{"compound": "K2NaSmCl6", "space_group": "Fm-3m", "method": "PBEsol+SOC", "magnetization M [μB/atom]": 0.50}
{"compound": "Mg5SeTe4", "space_group": "I-4", "method": "DFT-PBEsol", "ε_s": 7.9}
{"compound": "La8As4Sb3P", "space_group": "I4/mmm", "system": "ε = +4.5% along [001], all other strain components zero", "method": "SOGGA", "E_strain [meV per atom]": 25.69, "tension-positive uniaxial stress [GPa]": 5.646}
{"compound": "Pt3SnTe8", "space_group": "P-3m1", "method": "DFT (LDA)", "average DOS within approximately ±0.4 eV of the Fermi level [states/eV per atom]": 0.410}
{"compound": "GaVF3", "space_group": "Pm-3m", "system": "under biaxial strain of +1% in the (001) plane", "method": "r2SCAN0", "magnetization M [μB/atom]": 0.00}
{"compound": "AuIrLaCa", "space_group": "Amm2", "method": "PET-OMat-S (machine-learned potential)", "bulk modulus B [GPa]": 68}
{"compound": "NiCo6Fe2Sc3", "space_group": "R-3m", "method": "DFT-r2SCAN", "density ρ [g/cm3]": 6.781, "⟨d_NN⟩ [angstrom]": 2.495, "a-axis length [angstrom]": 4.861, "unit-cell edge length c [angstrom]": 23.66, "d_avg (Sc site to first-shell neighbours) [angstrom]": 2.967}
{"compound": "CaAg2Ge2", "space_group": "I4/mmm", "system": "+1.5% biaxial strain in the (001) plane", "method": "DFT-r2SCAN", "a-axis length [angstrom]": 4.384, "unit-cell edge length c [angstrom]": 10.78, "density ρ [g/cm3]": 6.432, "⟨d_NN⟩ [angstrom]": 2.686, "shortest Ca–neighbor distance in the first coordination shell [angstrom]": 3.324, "longest Ca bond length in the first coordination shell [angstrom]": 3.473, "observed": "unstrained CaAg2Ge2 (ThCr2Si2 type, I4/mmm): a = 4.33, c = 10.93 Å"}